[r2SCAN] Co12Ni17 (I-43m): formation enthalpy = 0.1 eV per atom